{"formula": "N2H4* dissociation to NH2NH* + H* on CH2CHCH2/Ir(111) with 2.9 CH2CHCH2 species/nm²", "case": "1.03 nm² cell", "xc": "RPBE//rev-vdW-DF2", "remark": "any barrier to entering the layer is left out", "energy of the transition state relative to the gas-phase reactant [eV]": 0.95}